DFT results

HfZrO4 in Cmmm, at 12 GPa by GW (G0W0 from LDA) => calculated lowest direct bandgap 5.657 eV
AlInLi<sub>2</sub>S<sub>4</sub> in I-4, tetragonal by DFT (PBEsol) => hole effective mass m<sub>h</sub>* harmonically averaged over directions 0.703 m_e
Mg<sub>2</sub>O<sub>6</sub>SiTi in R3, rhombohedral by MACE-MPA-0 (machine-learned potential) => elastic stiffness c44 77.12 GPa, Poisson's ratio ν<sub>H</sub> in the Hill approximation 0.264, polycrystalline longitudinal elastic wave velocity v<sub>l</sub> 8.852 km s⁻¹, aggregate shear-wave velocity V<sub>S</sub> 5.015 km s⁻¹, elastic-constant Debye temperature T<sub>D</sub> 776.0 K
stannite-type Cu<sub>2</sub>SiTe<sub>4</sub>Zn by DFT (PBEsol) => calculated energy band gap 0.2 eV; vs expt.: band gap 1.47 eV (stannite, 300 K, direct)